First-principles data

Formula, Space group, Case, Theory, Result, measured
CaO15Se7, Pm, -, r²SCAN+rVV10, density 4.21 g/cm³; cohesive energy 3.76 eV/atom, -
AgI6Na2Sb, R3, -, DFT (r2SCAN), density 4.61 g/cm³; energy above competing phases 30 meV/atom; cohesive energy 2.29 eV/atom, -
AsNV3, Cmcm, -, DFT (r2SCAN), density 6.62 g/cm³; cohesive energy 5.19 eV/atom; states at Fermi level 0.599 per eV per atom, -
CdCs2GeI6, R3m, -, DFT (r2SCAN), density 4.69 g/cm³; energy above competing phases 37 meV/atom; cohesive energy 2.41 eV/atom, -
GdV2Fe4Ga6, Immm, -, DFT (r2SCAN), density 7.66 g/cm³; energy above competing phases 71 meV/atom; cohesive energy 4.03 eV/atom; states at Fermi level 0.50 per eV per atom, -
Mn5Ni6P6, I4/mmm, -, r²SCAN+rVV10, density 6.46 g/cm³; energy above competing phases 53 meV/atom; cohesive energy 4.59 eV/atom; states at Fermi level 0.35 per eV per atom, -
NaGaTi2O6, Amm2, no spin, DFT (r2SCAN), density 3.81 g/cm³; cohesive energy 5.82 eV/atom, -
TaTe4Ti, P-31m, -, r²SCAN+rVV10, density 7.47 g/cm³; energy above competing phases 20 meV/atom; cohesive energy 4.49 eV/atom; states at Fermi level 0.58 per eV per atom, -
BeGeV, Pnma, -, DFT (PBE), density 6.07 g/cm³; energy above competing phases 82 meV/atom; cohesive energy 4.42 eV/atom; states at Fermi level 0.69 per eV per atom, -
antifluorite Na2Se, -, no spin, DFT (r2SCAN), density 2.66 g/cm³; cohesive energy 2.83 eV/atom, "Na2Se (Fm-3m): density 2.5 g/cm³, cohesive energy 2.72 eV per atom (heats of formation)"
CrMn3B4, Pm, -, DFT (PBE), density 6.46 g/cm³; energy above competing phases 25 meV/atom; cohesive energy 5.58 eV/atom; states at Fermi level 0.65 per eV per atom, -
Cs4F12Fe2KLi, R-3m, -, r²SCAN+U, density 4.25 g/cm³; energy above competing phases -1 meV/atom, -